Simulation summary

We ran r²SCAN on Sc3Al5O12 (Ia-3d) and found that its density is 3.86 g/cc, its energy relative to competing phases is 27 meV atom⁻¹ and its atomization energy per atom is 6.69 eV/atom.